[PET-OMat-S (machine-learned potential)] tetragonal BeCdSn₂P₄ [No. 82], antimony on the tin site (Sb_Sn) (site 1 of 2), sublattice concentration 1/8: substitution energy = 0.98 eV
[PBEsol] trigonal TiMoN₂ [No. 164], oxygen on the nitrogen site (O_N), sublattice concentration 1/18: substitution energy = -1.67 eV
[PBEsol] PtPdTe4 [P-3m1], Se substituting for Te (next to 3 Pt), 1 in 16: substitution energy = 0.15 eV
[revPBE] Bi₃SbSe₃Te₃, iodine on the selenium site (I_Se) (next to 3 Bi) in a sheet, sublattice concentration 1/6 (remark: doubtful: it includes the strain energy of another functional's geometry): substitution energy = 0.44 eV
[PET-OMAD-S (machine-learned potential)] HfZr3S8 [Pm], Ta substituting for Zr (site 1 of 3), 1 in 6: substitution energy = 1.89 eV
[PBEsol] tetragonal PtPdSi₂ [No. 99], germanium on the silicon site (Ge_Si) (next to 4 Pd and 2 Pt), sublattice concentration 1/16 (remark: doubtful: it includes the strain energy of another functional's geometry): substitution energy = 0.43 eV
[PET-OMat-S (machine-learned potential)] Pt2STe2Se [P3m1], P substituting for S, 1 in 4 (remark: doubtful: it includes the strain energy of another functional's geometry): substitution energy = 0.20 eV
[r2SCAN] monoclinic Mg₂ZnO₃ [No. 10], aluminum on the zinc site (Al_Zn), sublattice concentration 1/8: substitution energy = -1.11 eV
[MACE-MPA-0+D3(BJ) (machine-learned potential)] α-quartz SiO2 [P3121], Ga substituting for Si, 1 in 9: substitution energy = 5.01 eV
[r2SCAN] InAlSb2 [R3m], Si substituting for Sb (next to 3 Al and 1 In), 1 in 14 (remark: doubtful): substitution energy = 1.22 eV
[MACE-MPA-0 (machine-learned potential)] 4H-SiC, boron on the carbon site (B_C) (site 2 of 2), -1% biaxial strain in the (0001) plane, 1/16 doping: substitution energy = 1.79 eV
[r2SCAN] monoclinic Ru₃CoNi₄ [No. 10], rhodium on the nickel site (Rh_Ni) (next to 4 Ni and 8 Ru), sublattice concentration 1/16 (remark: doubtful: it includes the strain energy of another functional's geometry): substitution energy = -0.04 eV
[PET-OMat-S (machine-learned potential)] tetragonal Li₂PbTa₂O₇ [No. 139], cadmium on the lithium site (Cd_Li), sublattice concentration 1/4: substitution energy = 3.51 eV
[PBE] trigonal Nb₂WCN₂ [No. 156], selenium on the carbon site (Se_C), sublattice concentration 1/4: substitution energy = 3.57 eV
[PET-MAD-S 1.6 (machine-learned potential)] TaNbS3Se [P3m1], Sb substituting for Nb, 1 in 4 (remark: doubtful: it includes the strain energy of another functional's geometry): substitution energy = 4.14 eV
[SevenNet-0 (machine-learned potential)] monoclinic Al₂InGaP₃As [No. 8], magnesium on the aluminum site (Mg_Al) (next to 2 As and 2 P), sublattice concentration 1/12: substitution energy = 0.57 eV
[PET-OMAD-S (machine-learned potential)] trigonal GeSi₃ [No. 156], aluminum on the silicon site (Al_Si) (next to 1 Ge and 3 Si), sublattice concentration 1/27: substitution energy = 0.51 eV
[PBEsol] delta-HfN, niobium on the hafnium site (Nb_Hf), sublattice concentration 1/27 (remark: doubtful: it includes the strain energy of another functional's geometry): substitution energy = 1.56 eV
[MACE-MPA-0 (machine-learned potential)] cubic La₄BiSb₃ [No. 221], sulfur on the bismuth site (S_Bi), sublattice concentration 1/4: substitution energy = -2.10 eV
[PBE] trigonal InGaBAs₃ [No. 156], tin on the arsenic site (Sn_As) (next to 3 B and 1 Ga), sublattice concentration 1/12: substitution energy = 0.00 eV
[PBE] trigonal WMoSe₃Te [No. 156], tantalum on the tungsten site (Ta_W), sublattice concentration 1/4 (remark: doubtful: it includes the strain energy of another functional's geometry): substitution energy = -0.69 eV
[PBE] θ-Al₂Cu, gallium on the aluminum site (Ga_Al), sublattice concentration 1/16: substitution energy = 0.16 eV
[MACE-MPA-0 (machine-learned potential)] rock salt AlN, lead on the aluminum site (Pb_Al), sublattice concentration 1/27: substitution energy = 8.63 eV
[r2SCAN] rhombohedral K₄HgP₂ [No. 166], strontium on the potassium site (Sr_K) (10-fold site), sublattice concentration 1/16 (remark: doubtful): substitution energy = -0.25 eV